{"compound": "gaseous Hf(OSiH3)CpCl2", "method": "ωB97X-D3(BJ)", "total dipole moment [D]": 3.93}
{"compound": "gaseous BCl2", "system": "name: boron dichloride", "method": "ωB97M-V without VV10//ωB97X-D3(BJ)", "permanent dipole moment [D]": 0.27}
{"compound": "gaseous BMeF2", "method": "PBE0-D3(BJ)", "permanent dipole moment [D]": 1.69, "ε_HOMO [eV]": -10.28, "calculated E_LUMO − E_HOMO [eV]": 10.04, "zero-point vibrational energy [kJ/mol]": 120.9, "entropy at 298 K and standard pressure [J/(mol K)]": 289, "harmonic vibrational frequency of the most intense IR band [cm-1]": 1387}
{"compound": "Mo–Xe pair (neutral atoms, isolated)", "system": "lowest state identified, negative values mean the xenon end is negative", "method": "scalar-relativistic r2SCAN", "dipole moment μ at an interatomic distance of 1.4 Å [D]": 0.02, "dipole moment μ at an interatomic distance of 1.5 Å [D]": -0.59, "dipole moment μ at an interatomic distance of 1.6 Å [D]": -0.64, "dipole moment μ at an interatomic distance of 1.8 Å [D]": -0.43, "dipole moment μ at an interatomic distance of 2 Å [D]": 0.02, "dipole moment μ at an interatomic distance of 2.2 Å [D]": 3.81}
{"compound": "an isolated pair of neutral Rb and Ba atoms", "system": "lowest electronic state found, positive if the Ba end is positive", "method": "scalar-relativistic r2SCAN", "dipole moment μ at an interatomic distance of 1.4 Å [D]": -0.75, "dipole moment μ at an interatomic distance of 1.5 Å [D]": -0.60, "dipole moment μ at an interatomic distance of 1.6 Å [D]": -0.27, "dipole moment μ at an interatomic distance of 1.8 Å [D]": 0.30, "dipole moment μ at an interatomic distance of 2 Å [D]": 0.25, "dipole moment μ at an interatomic distance of 2.2 Å [D]": -1.46}
{"compound": "O–Ni pair (neutral atoms, isolated)", "system": "lowest state identified, negative values mean the nickel end is negative", "method": "scalar-relativistic r2SCAN", "dipole moment μ at an interatomic distance of 0.125 Å [D]": -0.28, "dipole moment μ at an interatomic distance of 0.15 Å [D]": 0.76, "dipole moment μ at an interatomic distance of 0.2 Å [D]": 1.47, "dipole moment μ at an interatomic distance of 0.25 Å [D]": 1.25, "dipole moment μ at an interatomic distance of 0.3 Å [D]": 0.73, "dipole moment μ at an interatomic distance of 0.35 Å [D]": 0.11}
{"compound": "gaseous Mo(CH2CHCH2)Cp(CO)2", "method": "ωB97X-D3(BJ)", "total dipole moment [D]": 3.95}
{"compound": "gaseous Ge(OH)", "system": "name: hydroxogermanium", "method": "ωB97M-V without VV10//ωB97X-D3(BJ)", "permanent dipole moment [D]": 1.31}
{"compound": "F–Hf pair (neutral atoms, isolated)", "system": "lowest state identified, negative values mean the hafnium end is negative", "method": "scalar-relativistic r2SCAN", "dipole moment μ at an interatomic distance of 1.1 Å [D]": -2.94, "dipole moment μ at an interatomic distance of 1.2 Å [D]": -2.03, "dipole moment μ at an interatomic distance of 1.3 Å [D]": -1.29, "dipole moment μ at an interatomic distance of 1.4 Å [D]": -0.68, "dipole moment μ at an interatomic distance of 1.5 Å [D]": -0.16, "dipole moment μ at an interatomic distance of 1.6 Å [D]": 0.30}
{"compound": "gaseous Ga(MeCp)Me2", "system": "name: dimethyl(methylcyclopentadienyl)gallium", "method": "ωB97M-V without VV10//ωB97X-D3(BJ)", "permanent dipole moment [D]": 0.75}
{"compound": "gaseous Al(NMe2)(OH)2", "method": "PBE0-D3(BJ)", "permanent dipole moment [D]": 1.34, "ε_HOMO [eV]": -6.31, "calculated E_LUMO − E_HOMO [eV]": 5.62, "zero-point vibrational energy [kJ/mol]": 288.4, "entropy at 298 K and standard pressure [J/(mol K)]": 381, "harmonic vibrational frequency of the most intense IR band [cm-1]": 2979}
{"compound": "Al–I pair (neutral atoms, isolated)", "system": "lowest state identified, negative values mean the iodine end is negative", "method": "scalar-relativistic r2SCAN", "dipole moment μ at an interatomic distance of 0.6 Å [D]": 1.77, "dipole moment μ at an interatomic distance of 0.7 Å [D]": 4.82, "dipole moment μ at an interatomic distance of 0.8 Å [D]": 5.31, "dipole moment μ at an interatomic distance of 0.9 Å [D]": 4.92, "dipole moment μ at an interatomic distance of 1 Å [D]": 4.46, "dipole moment μ at an interatomic distance of 1.1 Å [D]": 4.08}
{"compound": "gaseous AlMe2(SiMe3)", "system": "name: dimethyl(trimethylsilyl)aluminium", "method": "ωB97M-V without VV10//ωB97X-D3(BJ)", "permanent dipole moment [D]": 0.02}
{"compound": "gaseous CH2C(OH)CHCO", "method": "PBE0-D3(BJ)", "total dipole moment [D]": 1.62, "ε_HOMO [eV]": -6.21, "calculated frontier orbital energy gap [eV]": 5.05, "ZPE [kJ/mol]": 187.4, "entropy S°(T) at T = 298 K [J/(mol K)]": 323}
{"compound": "gaseous SnCl3(dmae)", "system": "name: trichloro(2-dimethylaminoethoxo)tin", "method": "ωB97M-V without VV10//ωB97X-D3(BJ)", "permanent dipole moment [D]": 7.51}
{"compound": "gaseous AlCl2(NCO)", "system": "name: dichloro(isocyanato)aluminium", "method": "ωB97M-V without VV10//ωB97X-D3(BJ)", "permanent dipole moment [D]": 0.84}